First-principles data

| Crystal | Space group | Functional | Result |
|---|---|---|---|
| triclinic C20H20N4 | P-1, #2 | r2SCAN+rVV10 | electrons per atom (filled shells, C 2p) 2.8; band centre from the valence band top (filled shells, C 2p) -5.20 eV; electrons per atom (filled shells, H 1s) 0.7; band centre from the valence band top (filled shells, H 1s) -5.67 eV; electrons per atom (filled shells, N 2p) 3.5; band centre from the valence band top (filled shells, N 2p) -3.70 eV |
| trigonal EuTc2O8 | P-3m1, #164 | r2SCAN+rVV10 | electrons per atom (filled shells, O 2p) 4.6; band centre from the Fermi level (filled shells, O 2p) -5.04 eV |
| tetragonal Ni6GeAs | P4/mmm, #123 | r2SCAN | electrons per atom (filled shells, Ni 3d) 8.9; band centre from the Fermi level (filled shells, Ni 3d) -2.19 eV; electrons per atom (filled shells, Ge 4s) 1.5; band centre from the Fermi level (filled shells, Ge 4s) -10.15 eV; electrons per atom (filled shells, Ge 4p) 3.0; band centre from the Fermi level (filled shells, Ge 4p) -5.19 eV |
| orthorhombic La4GaSn3 | Pmm2, #25 | r2SCAN | electrons per atom (filled shells, La 5d) 2.1; band centre from the Fermi level (filled shells, La 5d) -1.63 eV; electrons per atom (filled shells, La 4f) 0.1; band centre from the Fermi level (filled shells, La 4f) -1.36 eV; electrons per atom (filled shells, Ga 4s) 1.2; band centre from the Fermi level (filled shells, Ga 4s) -5.87 eV |